Simulation summary

Task: estimate the HSE06+D3 result for TeCl3 [Cm] (at 6 gigapascals).
Answer: longest Cl bond length in the first coordination shell 2.638 Å and change in cell volume -26.71 %

Task: estimate the GGA-PBEsol result for ordered CdI1.5Cl1.5 [C2] (biaxial ε∥ = +1%, (001) plane).
Answer: longest Cl bond length in the first coordination shell 2.559 Å and ε⊥ (normal to the (001) plane) -0.652 %

Q: What does r²SCAN give for Fr6H2BrCl3 [Cm] (biaxial ε∥ = +1.5%, (100) plane)?
A: The longest Cl bond length in the first coordination shell is 3.603 Å and the ε⊥ (normal to the (100) plane) is -1.715 %.

Q: What does r²SCAN give for Tl2PdCl3Br [Amm2] (-0.8% uniaxial strain along [001])?
A: The longest Cl bond length in the first coordination shell is 2.332 Å and the mean ε_trans is 0.241 %.

Q: What does HSE06+D3 give for bromine monochloride (BrCl) [Cmcm] (biaxial ε∥ = +1%, (100) plane)?
A: The longest Cl bond length in the first coordination shell is 2.374 Å.

Task: estimate the r²SCAN result for FrBrCl [C2/m] (at 4 gigapascals).
Answer: longest Cl bond length in the first coordination shell 2.759 Å and change in cell volume -20.22 %

Q: What does rVV10 give for AsFCl2 [Cm] (at 4.5 gigapascals)?
A: The longest Cl bond length in the first coordination shell is 2.273 Å and the change in cell volume is -18.03 %.

Task: estimate the r²SCAN+D3(BJ) result for AgBrCl [P21/m] (under uniaxial strain of +2% in the [010] direction).
Answer: longest Cl bond length in the first coordination shell 2.489 Å and mean ε_trans -0.776 %